{"compound": "Fr3TiF6", "space_group": "Immm", "method": "r2SCAN+U", "net magnetic moment μ [μB per atom]": 0.10}
{"compound": "SrMg3Ag2", "space_group": "P6/mmm", "method": "r2SCAN meta-GGA", "closest Mg–Ag contact distance [Å]": 2.86, "closest Sr–Ag contact distance [Å]": 3.34}
{"compound": "TlCdI3", "space_group": "Pnma", "method": "HSE06 hybrid DFT", "computed E_gap [eV]": 2.82}
{"compound": "Y3IrAl3Sn2", "space_group": "P-62m", "system": "193Ir Mössbauer spectrum", "method": "r2SCAN meta-GGA", "δ(Ir) relative to metallic Ir [mm/s]": 0.76}
{"compound": "TiAl3-type NbGa₃", "method": "r2SCAN meta-GGA", "bulk modulus [GPa]": 137}
{"compound": "CdTe", "space_group": "Pnma", "method": "HSE06 hybrid DFT", "computed E_gap [eV]": 1.20, "observed": "CdTe (F-43m): band gap 1.49 eV (300 K)"}
{"compound": "tetragonal Sr₂ScPd₄Ge₃", "space_group": "P4̄m2", "method": "r2SCAN meta-GGA", "average Bader charge of Sr [e]": 1.38, "average Bader charge of Sc [e]": 1.51, "average Bader charge of Pd [e]": -0.87, "average Bader charge of Ge [e]": -0.27}
{"compound": "monoclinic Rb₂PmYSe₄", "space_group": "P2/m", "method": "r2SCAN+rVV10", "effective mass of holes in the a direction [mₑ]": 0.53, "m*_h,b [mₑ]": 0.53, "hole effective mass m_h* normal to the (001) plane [mₑ]": 3.2}